Calculated properties

| formula | system | theory | length of the shortest copper–copper bond [Å] | largest bonded Cu–Cu distance [Å] | Cu–N bond length to the adsorbate [Å] |
|---|---|---|---|---|---|
| bare Cu(111) slab | surface Cu atom (bonded to 9 Cu, and to N of the adsorbate; 0.2 Å above the adsorbate-free surface's top heavy atom) beside intact adsorbed BuNH2, adsorbate coverage of 1.14 per nm² | r2SCAN+rVV10 | 2.54 | 2.60 | 2.10 |